First-principles data

Crystal & Symmetry & System & Method & Remark & Result \\
\hline
marcasite-type RuAs2 & Pnnm & (100) surface, 13.6 Å film & HSE06 hybrid DFT & doubtful: the step to a band edge, which was taken from another method's bands, may not hold here & work function 5.0 eV \\
Li2Cu2SeTe & P4mm & Br substitutional on Te, on 1 of 4 sublattice sites & r2SCAN meta-GGA & - & lattice constant a 3.931 Å; lattice constant c 6.786 Å; mean distance from the doped site to its 9 nearest neighbours 2.897 Å; change in volume per atom -0.073 % \\
Pt2Ni3Cu & P2/m & (001)-oriented surface, film 12.5 angstroms in thickness & DFT-LDA & - & mean distance to the nearest neighbour 2.494 Å; distance between the film's outermost nuclei 10.34 Å; shortest distance between two atoms 2.478 Å \\
TaVN2 & P-6 & Nb substituting for Ta (site 1 of 3), 11.1% Nb & DFT (PBEsol) & - & density of states within about 0.4 eV of the Fermi level 0.242 states/eV per atom \\